Computed values

CoSi on Si(001)
functional: r²SCAN
interface energy: 1.53 J/m²

film of Ni2Ga3 on AlN(0001)
functional: r²SCAN
interface energy: 2.31 J/m²